{"compound": "CuAu5Sn4", "space_group": "I4", "system": "(110) surface, 17.8 Å film", "method": "DFT-PBEsol", "E_vac − E_F [eV]": 4.40}
{"compound": "tetragonal ZnInAlTe₄ (zinc indium aluminum telluride)", "space_group": "I-4, no. 82", "system": "Hf(In), 1 in 5", "method": "DFT-PBEsol", "total magnetic moment per cell [Bohr magnetons]": 0.911, "maximum site-projected spin moment [Bohr magnetons]": 0.343}